Simulation summary

* bare Mo(110), C atom (bonded to 3 H and Al, and to Mo of the surface; one of 3 alike) of intact adsorbed AlMe3, coverage 0.89 per nm²: r2SCAN+rVV10 (remark: at best metastable, as a reacted form is lower) shortest C-H bond distance 1.09 Å, longest C–H bond length 1.12 Å, r(C-Al) 2.00 Å, bond length between adsorbate C and surface Mo 2.64 Å, z coordinate relative to the highest non-hydrogen atom of the slab without adsorbate 2.7 Å
* gas-phase reaction BMe2(O2CH) → BHMe2 + CO2: ωB97M-V//PBE0-D3(BJ) (remark: not checked against measurements) enthalpy of reaction at 298 K 80.5 kJ/mol, ΔG (298 K, 1 bar) 29 kJ/mol, ΔG (500 K, 1 bar) -5 kJ/mol, ΔG (700 K, 1 bar) -38 kJ/mol
* nucleophilic cleavage by F⁻ of the Si–N bond in the SiF3-NHSiH3 cluster model of Si3N4 in aqueous media, 3 further explicit waters, etchant at 1 mol/L, associative path: r2SCAN-D4/SMD//B3LYP-D4 (remark: this method missed its lab check) Gibbs free energy of association of the separated reactants into the reactant complex at 25 °C 16.4 kJ/mol, ΔG for forming the first intermediate, an adduct, from the separate reactants at 25 °C -33.4 kJ/mol, G_rel(TS2) at 25 °C (Si–O bond making, isolated reactants = 0) 0.0 kJ/mol, free energy of intermediate 2 (an adduct) with respect to the isolated reactants at 25 °C -4.5 kJ/mol, TS3 Gibbs energy vs. free reactants (2 H transfers, 25 °C) 0.6 kJ/mol, G_rel of the 3rd intermediate (adduct, T = 25 °C, zero at isolated reactants) -54.3 kJ/mol
* oxidative addition RhCl(CO)2(g) + SiH2Cl2(g) → RhH(SiHCl2)Cl(CO)2(g): ωB97X-D3(BJ) charge on the rhodium centre in the product by Hirshfeld partitioning 0.19 e
* amorphous InGaZnO4 (cooled at 3 K/ps), Ga atom (bonded to 4 O; 3.51 Å from the defect) at an O vacancy holding two H (charge +2; as one H on metal and a hydroxyl; the missing O was bonded to 1 In, 1 Ga and 2 Zn; nearest metals Ga at 1.9 Å, Zn at 2.1 Å, Zn at 2.5 Å, In at 2.6 Å and Ga at 3.5 Å): HSE06 on r2SCAN geometries (remark: such values missed their lab check; a learned potential made the glass; includes a lasting rearrangement of the glass) ⁷¹Ga quadrupolar coupling constant C_Q 9.3 MHz
* orthorhombic Ru2Si [Pnma], r2SCAN structure, axes b < a < c: r2SCAN with spin–orbit coupling + Boltzmann transport with a constant mean free path (remark: not checked against measurements) relative resistivity change in a transverse magnetic field (orbital effect, averaged over three axes, B times mean free path of 100 T nm) 2.7 %, relative resistivity change in a transverse magnetic field (orbital effect, averaged over three axes, B times mean free path of 1000 T nm) 53 %, longitudinal Lorentz-force magnetoresistance Δρ/ρ0 (three-axis mean, B × mean free path = 100 T nm) 0.58 %, longitudinal Lorentz-force magnetoresistance Δρ/ρ0 (three-axis mean, B × mean free path = 1000 T nm) 12 %
* Cl-terminated Si(001)-(2×1) with one subsurface C atom directly below the reaction site, reaction GeH4(g) + Cl* → H* + GeH3Cl(g) (exchange with a surface group; the two bonds swap partners) at a surface Si atom, 2.36 nm² cell: ωB97M-V//r2SCAN+rVV10 with a CCSD(T) cluster correction (remark: not checked against measurements) reactant adsorption energy (negative if bound) -0.17 eV, reaction energy from separated reactants to separated products 0.22 eV, reaction energy from separated reactants to adsorbed products, before desorption -0.05 eV, desorption energy of the gas-phase product 0.27 eV
* pristine wurtzite ZnO(10-10), ligand transfer O* + NbCl5 → O-NbCl4* + Cl*, which hands Cl to a top Zn atom (originally bonded to 3 O), 1.34 nm² cell: RPBE//r2SCAN+rVV10 (remark: not checked against measurements; a higher saddle may lie on the way) Ea from the adsorbed state 0.08 eV, transition-state energy relative to the separated reactants -1.68 eV, Ea,rev 0.58 eV
* Si(111):H with one H per top Si, etch step (*Si)3SiH + HF(g) + HF(g) → (*Si)3SiF + HF(g) + H2(g) (HF replacing H, with a second HF as the proton's relay), 1.15 nm² cell: r2SCAN+rVV10 difference in zero-point energy between the transition state and the adsorbed state (TS minus adsorbed) -0.11 eV, ΔZPE‡ (separated reactants → TS) 0.01 eV, zero-point energy correction to the co-adsorption energy of the reactant pair before reaction 0.11 eV, zero-point contribution to the reaction energy with reactants and products both at infinite separation -0.12 eV
* Pca2_1 ZrO2 (011) slab in vacuum (8 cation layers), polar axis c, at -1.5% biaxial strain, bare, faces named by its polarization as cut: r2SCAN+rVV10 (remark: not checked against measurements; the film left that phase as it relaxed, and what it became depends on the search) cation Bader charge averaged over cation layer 7 (layer 1 at the positive polar face) 2.65 e, cation Bader charge averaged over cation layer 8 (layer 1 at the positive polar face) 2.62 e
* Ga dangling bond (backed by two As and one O) with added H near the interface of Al2O3 on cation-terminated In0.5Ga0.5As(001), 0.4 Å into the In0.5Ga0.5As from interface 1, the upper cation-terminated (001) face of In0.5Ga0.5As against Al2O3: DFT (r2SCAN) (remark: one site in one model; shallow levels aren't counted; a lower structure may be missing) lowest-energy charge state over the entire In0.5Ga0.5As bandgap 0.00 e
* native-oxide model for ruthenium consisting of a disordered RuO2 layer on Ru(0001) with 3.8 OH per square nanometre, tricarbonyl(trimethylenemethane)ruthenium adsorbed on a full inhibitor layer of acetic acid (bound by AcOH + OH* → C2H3O2* + H2O; 3.8 per nm²), less one molecule per cell,, 1.57 nm² cell: transition-state theory on r2SCAN+rVV10 (remark: not checked against measurements; one patch of a glass that a learned potential made; the reference layer relaxed to a lower form; with estimated vibrations) kB T² d ln k_des/dT for molecular desorption at 250 °C 0.71 eV, log10 of the prefactor of molecular desorption in s⁻¹ at 250 °C 17.6, log10[k_des,mol (s⁻¹)] at 150 °C 9.1, log10[k_des,mol (s⁻¹)] at 250 °C 10.7, log10[k_des,mol (s⁻¹)] at 350 °C 11.8